DFT results

Compound  Symmetry  Functional  Result  experimental value
Al4AuRu3  #47  r2SCAN meta-GGA  ω_p 5.03 eV; rms band velocity at the Fermi level 8.44 ×10⁵ m/s; ρλ 16.7 ×10⁻¹⁶ Ω m²; lowest plasma frequency ω_p 4.16 eV; highest plasma frequency ω_p in any direction 5.52 eV; ρλ along the most favorable axis 13.9 ×10⁻¹⁶ Ω m²  -
Mg2TaMoO6  P21/m  HSE06 hybrid DFT  calculated direct band gap 2.55 eV  -
Ni3Te2  #11  r2SCAN meta-GGA  mean atoms-in-molecules (AIM) basin volume for Ni 12.1 Å³; mean atoms-in-molecules (AIM) basin volume for Te 25.2 Å³  -
AsLa3Sb  #62  r2SCAN+rVV10  Sb 5p orbital occupancy per atom 3.7; occupied Sb 5p band center relative to the Fermi level -2.59 eV; As 4s orbital occupancy per atom 1.5; occupied As 4s band center relative to the Fermi level -10.64 eV; As 4p orbital occupancy per atom 3.7; occupied As 4p band center relative to the Fermi level -2.78 eV  -
C15H15Br2NO4  #2  r2SCAN+rVV10  average Bader charge of C 0.36 e; average Bader charge of H 0.06 e; average Bader charge of O -1.19 e; average Bader charge of N -1.33 e; average Bader charge of Br -0.06 e  -
K2Hg(SO4)2  R-3m  HSE06 hybrid DFT  calculated direct band gap 3.31 eV; calculated SOC-corrected band gap 3.26 eV; calculated E_g^dir (with SOC) 3.26 eV  -
CaO12Pu3Rb2  #2  r2SCAN+U  magnitude of C_Q(Ca) 3.59 MHz; highest pure quadrupole resonance frequency of calcium 0.735 MHz  -
Ba6In2P  #14  r2SCAN meta-GGA  minimum barium–phosphorus bond distance d_min 3.07 Å; minimum barium–indium bond distance d_min 3.71 Å  -
CuGeNd3S7  #173  r2SCAN meta-GGA  shear modulus 36.1 GPa; modulus of elasticity 92.3 GPa; Poisson's ratio ν 0.28; density 5.00 g cm⁻³; incompressibility K 69.2 GPa; universal elastic anisotropy index 0.19  density = 5.123 g/cm³ (hexagonal, calculated from X-ray cell)
Mg3Ni2Si  Fd-3m  r2SCAN meta-GGA  formation energy per atom -0.36 eV atom⁻¹  -
Bi2MgSe4  #166  r2SCAN+SOC  valence-band spin splitting 0.00 meV; linear-in-k valence-band spin-splitting parameter 0.00 eV Å; spin splitting of the conduction band 0.00 meV; conduction-band spin-splitting constant α 0.00 eV Å  -
Ag3Sc2Zn4  #164  r2SCAN meta-GGA  optical absorption per unit volume of a small spherical particle in water between 400 and 700 nm 21 μm²/μm³; optical absorption per unit volume of a small spherical particle in water between 700 and 1350 nm 5.4 μm²/μm³  -
LiPaSe2  #166  r2SCAN meta-GGA  mean atomic volume 23.1 A^3/atom  -
Ba4Cu2HgO10Tl2  #139  r2SCAN+U  V_zz at the Tl nucleus -90.2 ×10²¹ V/m²; η of the EFG at Tl 0.00; V_zz at the Cu nucleus -5.03 ×10²¹ V/m²; η of the EFG at Cu 0.00; magnitude of C_Q(Cu) 26.8 MHz; highest pure quadrupole resonance frequency of copper 13.4 MHz  -
Ag7Au3Zn  #156  r2SCAN meta-GGA  minimum gold–zinc bond distance d_min 2.74 Å; Ag–Ag nearest-neighbor distance 2.83 Å; minimum silver–gold bond distance d_min 2.83 Å  -
Pd3SbSr  #74  r2SCAN meta-GGA  reflectance (λ = 450 nm) 49 %; reflectance (λ = 550 nm) 50 %; reflectance (λ = 633 nm) 51 %; reflectance (λ = 650 nm) 52 %  -